Simulation summary

crystal  symmetry  functional  V/N [Å³ per atom]
tetragonal Ag2CdSiTe4  I-42m  DFT-r2SCAN  31.6
orthorhombic ScPtGa  Pnma  DFT-r2SCAN  17.3